[r²SCAN] ScFeB2 [Pnma], no spin: D_calc = 5.08 g/cm3, atomization energy per atom = 5.82 eV/atom, density of states at the Fermi level = 0.562 per eV per atom
[r2SCAN+rVV10] Ni(C2H3N)2Br2·4H2O [P2_1/c]: D_calc = 2.05 g/cm3, decomposition energy (negative if stable) = 142 meV per atom, atomization energy per atom = 3.99 eV/atom
[r²SCAN] NiTb2Si [Amm2]: D_calc = 7.86 g/cm3, decomposition energy (negative if stable) = 45 meV per atom, density of states at the Fermi level = 0.61 per eV per atom
[r2SCAN+rVV10] Al3YC3 [P6_3/mmc]: D_calc = 3.92 g/cm3, decomposition energy (negative if stable) = -81 meV per atom, atomization energy per atom = 5.98 eV/atom